Simulation summary

compound; space group; case; method; density of states within about 0.4 eV of the Fermi energy [states/eV per atom]; net spin magnetization integrated over the cell [μB]; maximum site-projected spin moment [μB]
CoPdAu2In; P3m1; Hg substituting for In, 1 in 6; HSE06; 0.352; 0.055; 2.156